monoclinic Cs2KRbTe6 (No. 8) | MS2 | CsRbTe3–CsKTe3 mixing energy (Cmc21 endmembers as reference): 0.654 meV/atom